tetragonal AgCuAl₂S₄ (I-42m) was studied in PET-MAD-S 1.6+D3(BJ) (machine-learned potential), where its frequency of the lowest Γ-point optical mode (negative values denote imaginary frequencies) equals 68.83 cm-1. Within r2SCAN+SOC, Na substituting for Pb (next to 6 Te) in Pb7S2Te5 (P-1) (1 in 14) is found to have a computed max. energy gap near EF of 0.399 eV and a computed gap between the highest occupied and lowest unoccupied levels of 0.000 eV. Within HSE, a selenium atom occupying a fluorine lattice site (Se(F)) (2-fold site) in monoclinic BaYF₅ (C2/c) (substitution level 1/20) is found to have a computed max. energy gap near EF of 4.050 eV, a computed gap between the highest occupied and lowest unoccupied levels of 1.972 eV, a total spin moment per cell of 1 Bohr magnetons and a highest spin moment of any atom of 0.735 Bohr magnetons. Within GGA-PBEsol, the (100) facet of tetragonal YbNi₂P₂ (I4/mmm) (9.6-Å-thick slab) is found to have a surface energy σ of 1.68 J m-2.